Computed values

orthorhombic WAsO4 (Amm2) was studied in PBEsol, where its density of states within about 0.4 eV of the Fermi level equals 0.395 states/eV per atom and its highest zone-centre vibration of the computed cell equals 959.5 cm⁻¹.
cubic CsRb2Bi (Fm-3m) was studied in PBEsol, where its formation energy equals -0.4 eV/atom.
Within LDA, CsTlBr2 (R-3m) is found to have a formation energy of -1.5 eV/atom.
Within r2SCAN+rVV10, hexagonal dinickel germanide (Ni2Ge) (P6_3/mmc) (biaxial ε∥ = +0.5%, (11-20) plane) is found to have a volume of 11 Å³/atom.